First-principles data

rutile GeO2 (space group P42/mnm), N on O's site next to N on O's site, charge -1, C1 symmetry by PBEsol at r²SCAN's lattice => mean N–Ge distance over 3 neighbors of the defect N with the shorter nearest-Ge distance 1.862 Å, average N–Ge bond length (3 bonds) for the defect N atom farther from its nearest Ge 1.862 Å